RPBE run on LiB (space group P63/mmc) (remark: not checked against measurements; the lattice has imaginary phonons at 295 K in one or more functionals) finished: ρλ along the a axis at constant λ = 60.8 ×10⁻¹⁶ Ω m², ρλ along the c axis at constant λ = 7.45 ×10⁻¹⁶ Ω m², ρλ averaged over directions at constant λ = 18.0 ×10⁻¹⁶ Ω m²